First-principles data

Calculations on As-doped 3C-SiC (F-43m, 4.5×10²⁰ cm⁻³, 0.926% of C sites substituted) (regularly spaced neutral dopants, constrained to the pristine r2SCAN cell, no SO coupling) with r2SCAN (remark: not checked against measurements) yield a shift on doping of the lowest level into which the conduction band edge splits of -0.135 eV, a spectral weight of the lowest level into which the conduction band edge splits of 33 %, a shift on doping of the second-lowest level into which the conduction band edge splits of 0.006 eV and a spectral weight of the second-lowest level into which the conduction band edge splits of 67 %.
With HSE06, we obtain for Ca on Ga's site in ZnInGaO4 [R3m] (ordered model, charge -1) (remark: its small supercell probably lowers the symmetry) a distance from Ca to O (the 3 nearest O) of 2.15 Å, a stretching force constant between Ca and O (the 3 nearest O) of 7.7 eV/Å², a distance from Ca to O (the 4th nearest O) of 2.19 Å, a stretching force constant between Ca and O (the 4th nearest O) of 5.7 eV/Å², a distance from Ca to O (the 5th nearest O) of 2.24 Å and a stretching force constant between Ca and O (the 5th nearest O) of 4.6 eV/Å².
Calculations on the band of the skeletal bend at C bonded to two C and N (mixed with the skeletal bend at CH bonded to two C and Ru; the highest in wavenumber of 3 such; one mode per cell) at the reacting site after the step aniline → NHPh* + H* (aniline dissociates at a bond to H) on bare Ru(0001) surface (simulation cell of 1.0 nm²) with rev-vdW-DF2 (remark: not checked against measurements; the product may have lower forms) yield an infrared intensity (per cell, field normal to the surface) of 0.0 km/mol.
Calculations on the encounter complex in the gas-phase addition reaction of MoOCl4 with H2O yielding Mo(OH)2Cl4 (spin singlet) with PBE0-D3(BJ)//ωB97X-D3(BJ) (remark: not checked against measurements) yield an enthalpy at 298 K relative to the separated reactants of -50.1 kJ/mol.
With optB88-vdW//r2SCAN+rVV10, we obtain for the reaction O-H* + MoOCl4 → O-MoOCl3* + HCl at a full inhibitor layer of acetic acid (bound by AcOH + OH* → C2H3O2* + H2O; 3.4 per nm²) on a-SiO2 with an OH site density of 4.1 sites/nm² (supercell area of 1.45 nm²) (remark: not checked against measurements; one patch of a glass that a learned potential made; the slab has a lower form) a reaction energy (from the separated reactants to the adsorbed products) of -0.03 eV.
With r2SCAN, we obtain for interstitial H near the HfO2/Si(001) interface (0.6 Å into the Si from interface 1, the upper (001) face of Si against HfO2, bonded to 1 O at charge +1, bonded to 1 Hf + 1 Si at charge -1) (remark: one site in one model; its depth differs with its charge; the same calculation in HSE06 missed its lab check) an effective correlation energy U (charge 0) of -1.58 eV.
Calculations on a 6-atom Pt cluster on Si(111), with one CH3 on each top Si atom (lowest form found, unreacted with the surface) with PBEsol (remark: the same calculation in r2SCAN+rVV10 missed its lab check; a larger cell may hold a lower, longer shape; rests on an intact structure that is metastable against reacting with the surface) yield an energy per atom relative to the bulk metal of 2.51 eV and an energy to split into adsorbed clusters of 4 and 2 atoms of 3.57 eV.
Calculations on Pd adatom on free-standing single-layer 1T-PtSe2 with a V_Pt monovacancy with rev-vdW-DF2 on r2SCAN+rVV10 geometries (remark: not checked against measurements; may not be converged; a trap on the path costs more to leave; the highest hop lies on one face, not in the crossing) yield a barrier to pass through the sheet from where it lands (from above) of 0.20 eV and a barrier to pass through the sheet from where it lands (from below) of 1.82 eV.
Calculations on aluminum (111) surface, bare before adsorption, with 29.0 × 10¹⁴ F atoms/cm² adsorbed (cell area 0.83 nm²) with r2SCAN+rVV10 (remark: a rebuilt layer, which a real surface needn't reach) yield a mean Bader charge before the modification (lifted surface Al bonded to 6 F of the added atoms) of 0.01 e, a mean Bader charge after the modification (lifted surface Al bonded to 6 F of the added atoms) of 2.64 e, a mean length of the intact back bonds to Al before the modification (lifted surface Al bonded to 6 F of the added atoms) of 2.820 Å and a mean length of the intact back bonds to Al after the modification (lifted surface Al bonded to 6 F of the added atoms) of 2.820 Å.
Calculations on tetragonal (P42/nmc) ZrO2 with Ga on 6.25% of the cation sites and Nb on 6.25% of the cation sites (stress-free, one quasi-random Zr28Ga2Nb2O64 cell) with HSE06 (remark: not checked against measurements; the tetragonal cell is distorted, and is tetragonal only on average; the cell is held, and may deform if free) yield a mean optical permittivity of 4.70.
With DD-RSH-CAM, we obtain for substitutional In on the Ga site (In(Ga)) in cubic gallium phosphide a distance from the In atom to its nearest neighbour, P (charge 0) of 2.47 Å and a displacement of the In atom from the lattice site (charge 0) of 0.03 Å.
With r2SCAN+rVV10, we obtain for atomic N adsorbed on bare TiN(111), ending in Ti (coverage 1.08 per nm²) (remark: the slab's magnetism is unchecked; the slab's magnetism is probably much exaggerated) a net Bader charge on the adsorbate of -1.50 e, a work function change on adsorption of 0.05 eV and a magnitude of the adsorbate's Hirshfeld spin moment of 0.01 μB.
Calculations on WOBr3* dissociation to WOBr2* + Br* at the (110) surface of tungsten with harmonic transition-state theory on optB88-vdW//rev-vdW-DF2 (remark: the same calculation in rev-vdW-DF2 missed its lab check on barriers; the barrier may be too low, as DFT didn't follow the whole path; the path may not begin at the reactant's pose; DFT didn't follow the whole path) yield a log10 of the backward rate constant in s⁻¹ (300 °C, per site at unit coverages) of 8.4.
With PBEsol, we obtain for the band of the bend of OH bonded to two Zr (the higher in wavenumber of 2 such; 2 modes per cell) at the reacting site after the step O-H* + HfCl4 → O-HfCl3* + HCl on hydroxylated monoclinic ZrO2(-111), with 4.5 bridging OH per nm² (1.3 nm² cell) (remark: not checked against measurements; the product may have lower forms) an infrared intensity (per cell, field normal to the surface) of 3.0 km/mol.
With RPBE on rescaled r2SCAN geometries, we obtain for a free-standing 2.14 nm diameter [100] nanowire of NiAl [Pm-3m] (88 atoms per repeat, as Al44Ni44, 300 K, current along the wire) (remark: not checked against measurements; the k-mesh may miscount a channel) a ballistic conductance (Fermi level shifted by -0.2 eV) of 37.9 G₀, a ballistic conductance (Fermi level shifted by -0.1 eV) of 41.4 G₀, a ballistic conductance (Fermi level shifted by +0.1 eV) of 39.6 G₀ and a ballistic conductance (Fermi level shifted by +0.2 eV) of 39.4 G₀.
Calculations on the reaction C5HF6O2* + H2 → Hhfac + H* at a full inhibitor layer of hexafluoroacetylacetone (enol) (bound by Hhfac + NH2* → C5HO2F6* + NH3; 1.7 per nm²) on amorphous Si3N4 with 4.3 NH2 and 4.3 NH per nm² (1.16 nm² cell) with ωB97M-V//r2SCAN+rVV10 (remark: r2SCAN+rVV10 missed its lab check on layers' densities and losses; its edge-sharing tetrahedra may be unusually reactive; one patch of a glass that a learned potential made; the slab has a lower form) yield an activation barrier (from the adsorbed state) of 2.29 eV, a transition-state energy (relative to the separated reactants) of 2.22 eV, a reaction energy (from the separated reactants to the adsorbed products) of 0.63 eV, a reaction energy (from the separated reactants to the separated products) of 1.39 eV and a desorption energy of the gaseous product of 0.76 eV.
With DLPNO-CCSD(T)/CBS//B3LYP-D4 plus ωB97M-V/SMD solvation with no outer waters and a literature proton hydration energy, we obtain for the reaction [Ag(H2O)5]⁺ ⇌ [Ag(OH)(H2O)] + 3 H2O + H⁺ in aqueous solution (remark: the same calculation in ωB97M-V/SMD missed its lab check; the method's mean absolute error on like measurements is 4.4 log units; a structure keeps a stray imaginary mode) a pKa at 25 °C of 7.4.
Calculations on Ca on Hf's site next to interstitial H in monoclinic HfO2 [P21/c] (charge -1, C1 symmetry, local vibrational mode: the highest of 3, mainly a stretch of O-H) with PBEsol at r2SCAN's lattice (remark: rough, as the stretch pulls hard on its neighbours) yield a harmonic wavenumber of 2748 cm-1.
With HISS + transition-state theory with a kT/h prefactor, we obtain for a regular In-O bond near the interface of amorphous SiO2 on amorphous InGaZnO4 (model 2) (0.4 Å into the amorphous SiO2 from interface 1, total charge 0, reaction: In-O + H2O → In-OH + H-O) (remark: one path at one site in one model; the bonds that change differ from those named; an end point may not be fully relaxed; may include a change elsewhere in the stack; the start differs between HSE06 and r2SCAN; not checked against measurements) a log10 of the zero-point-corrected forward rate per second (at 125 °C) of -17.4 and a log10 of the zero-point-corrected forward rate per second (at 400 °C) of -4.8.
With PBEsol + non-self-consistent spin-orbit coupling on rescaled r2SCAN geometries, we obtain for a free-standing 1.09 nm thick (111) film of RuSi [Pm-3m] (13 atomic layers, both faces Si-terminated, 300 K, current along [10-1]) (remark: not checked against measurements) a ballistic conductance per width of 6.73 G₀/nm, a ballistic conductance per cross-sectional area of 0.477 ×10¹⁵ S/m², a ratio to the bulk's ballistic conductance per area of 1.11 and a ratio to the bulk's conductivity (at the same constant relaxation time) of 0.818.
Calculations on In6Au4Rb [P-6m2, hexagonal] (r2SCAN-relaxed structure) with PBEsol + Boltzmann transport with a constant mean free path (remark: the same calculation in r2SCAN missed its lab check) yield an ordinary weak-field Hall coefficient at 295 K (negative if electron-like) (field along a) of 1.31 ×10⁻¹⁰ m³/C, an ordinary weak-field Hall coefficient at 295 K (negative if electron-like) (field along c) of 7.83 ×10⁻¹⁰ m³/C and an ordinary weak-field Hall coefficient at 295 K (negative if electron-like) (averaged over directions) of 3.48 ×10⁻¹⁰ m³/C.
Calculations on an isolated Mo adatom on Mo(110) with 0.25 ML of Bi substituted into the surface layer with RPBE (remark: the same calculation in r2SCAN+rVV10 missed its lab check on metal adatoms; the adatom is metastable, as it's lower once it enters or rearranges the surface; the adatom is partly embedded, or the surface buckles under it; the added element's arrangement is assumed) yield an adsorption energy from the free atom (negative if bound) of -3.620 eV.
Calculations on interstitial O in α-Al2O3 [R-3c] (charge +2, spin 1, about C1 symmetry, nucleus: O with 4 Al at 1.87 to 2.03 Å, 2.29 Å from the atom with the most spin) with HSE06 (remark: a lower, rearranged state exists; the ground state is unsure) yield an isotropic ¹⁷O hyperfine coupling a of -6.51 MHz, an axial ¹⁷O hyperfine coupling b (A∥ = a + 2b) of -6.85 MHz, a quadrupole coupling eQVzz/h of ¹⁷O of 1.77 MHz, a field-gradient asymmetry η of 0.89, a net spin on the atom (in its Voronoi cell) of 0.075 electrons and a net s spin on the atom (in its PAW sphere) of 0.002 electrons.
With RPBE, we obtain for Cu at the coincidence interface of Ru(0001) with Ti(0001) (one solute atom per 1.01 nm², matched at 16:13 surface cells, rotated by 13.9°, Ti strained by 2.2% and 2.2%) (remark: the same calculation in r2SCAN missed its lab check; an idealized interface, with no sites tried inside the Ti; the conductor would break within itself first) a Rice-Wang change in the work of separation per solute atom (negative if embrittling) (solute on the Ti fracture surface) of -0.37 eV.
Calculations on the gas-phase dissociative electron attachment e⁻ + Y(EtCp)2 → Y(EtCp)⁻ + EtCp with PBE0-D3(BJ)//ωB97X-D3(BJ) (remark: not checked against measurements) yield a thermochemical threshold energy at 0 K of 3.62 eV.
Calculations on CdPd2Ca2 [Immm, orthorhombic] (r²SCAN geometry, a < b < c setting) with LAK + Boltzmann transport with a constant mean free path (remark: the same calculation in r2SCAN missed its lab check) yield an ordinary weak-field Hall coefficient at 295 K (negative if electron-like) (field along a) of -0.087 ×10⁻¹⁰ m³/C, an ordinary weak-field Hall coefficient at 295 K (negative if electron-like) (field along b) of -0.208 ×10⁻¹⁰ m³/C, an ordinary weak-field Hall coefficient at 295 K (negative if electron-like) (field along c) of -0.743 ×10⁻¹⁰ m³/C and an ordinary weak-field Hall coefficient at 295 K (negative if electron-like) (averaged over directions) of -0.346 ×10⁻¹⁰ m³/C.
Calculations on Ni on Ti's site in Ti2N [P42/mnm] (rich limits set by the pure elements or spontaneous vacancies, ignoring other compounds) with optB86b-vdW on r2SCAN geometries (remark: not checked against measurements) yield a solution energy (Ti-rich, Ni from bulk Ni) of 2.51 eV and a solution energy (N-rich, Ni from bulk Ni) of 0.33 eV.
With optB88-vdW//rev-vdW-DF2, we obtain for ZnCl2* dissociation to ZnCl* + Cl* at the (111) surface of copper (remark: this method puts whole depositions too far uphill) a reaction energy (each species adsorbed separately) of -0.26 eV.
Calculations on substitutional Ge on the W site (Ge(W)) in 2H-tungsten disulfide with HSE06 yield a highest stable charge of 0.00 e and a lowest stable charge of -2 e.
Calculations on the reaction Cu(hfac)2(g) + 4 [AlH(CH3)2]2(g) → CuAl2(s) + 2 Al(hfac)(CH3)2(g) + 4 Al(CH3)3(g) + 4 H2(g) (hfac: hexafluoroacetylacetonate) with RPBE//rev-vdW-DF2 (remark: this method missed its lab check, putting depositions too far uphill) yield an electronic reaction energy of -2.69 eV, a reaction free energy with each gas at 1 bar (200 °C) of -6.26 eV, a reaction free energy with each gas at 1 bar (300 °C) of -6.94 eV and a reaction free energy with each gas at 1 bar (400 °C) of -7.63 eV.
With HSE06 (relaxed in HSE06), we obtain for interstitial O in non-crystalline In-Zn oxide of metal ratio In:Zn = 5:1 (where the defect of charge 0 is a peroxide species, each O coordinated to Zn and In, the first at 1.95 and 2.36 Å, the second at 2.12 and 2.15 Å, respectively) (remark: a learned potential made the glass; not checked against measurements, and a related check on crystals missed; one site in one model) an effective correlation energy U of -0.97 eV.
With scalar-relativistic r2SCAN, we obtain for an isolated Ca⁰–Sn⁰ atom pair (energetically lowest electronic state obtained) an energy of the next electron configuration found above the lowest (0.35 Å apart) of 0.58 eV, an energy of the next electron configuration found above the lowest (0.4 Å apart) of 0.36 eV, an energy of the next electron configuration found above the lowest (0.45 Å apart) of 0.96 eV, an energy of the next electron configuration found above the lowest (0.6 Å apart) of 0.29 eV, an energy of the next electron configuration found above the lowest (0.9 Å apart) of 0.17 eV and an energy of the next electron configuration found above the lowest (1.1 Å apart) of 0.01 eV.